First-principles data

Compound & System & Theory & Remark & Kinetic energy of the GeCl$_{3}$ centre-of-mass motion normal to the surface after 34.08 fs [eV] & Kinetic energy of the GeCl$_{3}$ centre-of-mass motion normal to the surface after 69.81 fs [eV] & Kinetic energy of the GeCl$_{3}$ centre-of-mass motion normal to the surface after 114.46 fs [eV] & Kinetic energy of the GeCl$_{3}$ centre-of-mass motion normal to the surface after 185.91 fs [eV] & Kinetic energy of the GeCl$_{3}$ centre-of-mass motion normal to the surface after 315.41 fs [eV] \\
\hline
bare p(2×2) buckled-dimer (100) surface of germanium modified by adding 9.4 chlorine atoms per square nanometer & recoil ejection of GeCl3 from the surface, 2.729 eV center-of-mass recoil of GeCl$_{3}$ along the outward normal, with its Ge atom 1.39 Å below the highest atom and 1 Ge-Ge bond to the substrate, cell area 1.28 nm², T = 0 K, one trajectory & r2SCAN molecular dynamics & may be off, as the trajectory didn't conserve energy well & 2.17 & 1.41 & 0.73 & 0.25 & 0.08 \\